DFT results

Formula	Space group	Functional	Remark	Bulk-to-shear modulus ratio	Speed of longitudinal sound waves [km/s]	Transverse speed of sound [km/s]	Average sound velocity [km/s]	θ_Debye [K]	κ_min [W/(m K)]
GdOsB2	Pnma	r2SCAN meta-GGA	metallic, and in good metals electrons carry most of the heat	1.61	5.62	3.28	3.64	465	1.3
Ca3MgRh	C2/m	r2SCAN meta-GGA	metallic, and in good metals electrons carry most of the heat	2.12	4.18	2.25	2.51	244	0.51
Sr4YZn5	P4/mmm	r2SCAN meta-GGA	metallic, and in good metals electrons carry most of the heat	1.56	3.65	2.15	2.38	234	0.48
Sc6UO12	R-3	r2SCAN meta-GGA	-	2.37	7.18	3.73	4.17	544	1.6
CaCo2Si3	Cmcm	r2SCAN meta-GGA	metallic, and in good metals electrons carry most of the heat	1.86	7.24	4.05	4.51	554	1.5
K2CuP3S9	P21/c	r²SCAN+rVV10	-	2.14	3.59	1.93	2.15	220	0.49
MgIr	C2/m	r2SCAN meta-GGA	metallic, and in good metals electrons carry most of the heat	2.11	4.43	2.39	2.67	320	0.83
YbBe13	Fm-3c	r2SCAN meta-GGA	metallic, and in good metals electrons carry most of the heat	0.83	8.71	5.93	6.46	913	2.6
Sr2MgGa	Fm-3m	r2SCAN meta-GGA	metallic, and in good metals electrons carry most of the heat	1.49	3.79	2.25	2.50	234	0.46
CaLaNi4Si2	P-6m2	r2SCAN meta-GGA	metallic, and in good metals electrons carry most of the heat	2.31	5.21	2.73	3.05	353	0.90
SrPdTe	I41md	r²SCAN+rVV10	-	2.74	3.79	1.88	2.11	210	0.47
Mn3PdPt12	P4/mmm	r2SCAN meta-GGA	metallic, and in good metals electrons carry most of the heat	2.69	4.38	2.18	2.45	296	0.80
Na3Nd(BO3)2	P21/c	r2SCAN meta-GGA	-	2.22	5.41	2.87	3.21	414	1.2
YbAuSb	P63mc	r2SCAN meta-GGA	metallic, and in good metals electrons carry most of the heat	2.67	3.01	1.50	1.69	174	0.40
Mg5Pt2	Ibam	r2SCAN meta-GGA	metallic, and in good metals electrons carry most of the heat	2.78	4.23	2.08	2.34	265	0.68
TbGa2	P6/mmm	r2SCAN meta-GGA	metallic, and in good metals electrons carry most of the heat	1.30	4.61	2.84	3.14	339	0.76